Calculated properties

| Formula | Symmetry | observed | Theory | Remark | Result |
|---|---|---|---|---|---|
| ScZnAlO4 | R3m | - | PET-OMat-S (machine-learned potential) | - | mean atomic volume 11.1 Å³/atom |
| A15 SnV₃ | - | formation enthalpy = -66.9 kJ/mol, or -0.173 eV/atom (cubic, 298 K) | LDA | doubtful: it includes the strain energy of another functional's geometry | heat of formation -0.07 eV atom⁻¹ |